Calculated properties

DFT-PBEsol run on GaBN2 (P3m1), (11-20) surface, 8.6 Å film finished: E_vac − E_CBM = 3.08 eV
PET-OMat-S (machine-learned potential) run on RbOs2O6 (I41/amd), Ru substituting for Os, 1 in 8 finished: ΔE_sub = 0.08 eV
DFT-r2SCAN run on GaSc3O6 (#148), neutral vacant gallium site, 40-atom simulation cell finished: average nearest-neighbor outward relaxation at the defect site = 0.122 angstrom, largest host-atom relaxation distance = 0.138 angstrom
PET-MAD-S 1.6 (machine-learned potential) run on PdTeSe (#156), (11-20) face, 3.9 Å thick layer finished: specific surface energy = 0.44 J/m²
BLYP run on TiTaC2 (#166) finished: density of states within about 0.4 eV of the Fermi energy = 0.294 states/eV per atom
HSE06@PBE run on BiSbSeTe2 (#12), two-dimensional crystal, number of layers: 1 finished: E_vac − E_CBM = 4.21 eV
PET-OMAD-S (machine-learned potential) run on Y2Al3SnSi (Cm) finished: isotropic shear modulus μ (Hill approximation) = 46.72 GPa, Young's modulus E in the Hill approximation = 116.4 GPa
DFT-r2SCAN run on ordered SnTeS0.5Se0.5 (#8) finished: density of states within about 0.4 eV of the Fermi energy = 0.313 states/eV per atom
DFT (LDA) run on titanium diarsenide (#58), (010) face, 3.3 Å thick layer (remark: doubtful) finished: density of states within about 0.2 eV of the Fermi energy = 0.561 states/eV per atom
AM05 run on ZnTiIr2 (#225) finished: density of states within about 0.4 eV of the Fermi energy = 0.137 states/eV per atom
PBE+U run on HfTiO4 (C2/m), (100) surface, 12.2 Å film (remark: doubtful: it includes the strain energy of another functional's geometry) finished: specific surface energy = 1.56 J/m²
DFT-PBEsol run on RuCo (#166) (remark: not the ground state) finished: density of states within about 0.2 eV of the Fermi energy = 1.379 states/eV per atom, mean Fermi velocity ⟨v_F⟩ = 4.057 10⁵ m/s, spin polarisation of the electronic states near the Fermi level = -7.78 %, max. atomic spin moment m_s = 0.917 μB
DFT-PBE run on LaCu2Ge2 (#139) finished: density of states within about 0.4 eV of the Fermi energy = 0.281 states/eV per atom
MEAM (force field) run on Fe2CoNi (Imm2) (remark: without LO-TO splitting) finished: ω_max(Γ) = 305 1/cm
DFT-r2SCAN run on CuPt-ordered Ga0.5Al0.5As (#160), (11-20) face, 6.0 Å thick layer finished: E_vac − E_CBM = 4.87 eV
PBE+D3(BJ) run on Au2WS4 (P-42m) finished: single-crystal elastic constant C13 = 8.53 GPa, single-crystal elastic constant C33 = 31.01 GPa, single-crystal elastic constant C44 = 8.79 GPa, Hill-averaged Poisson ratio = 0.259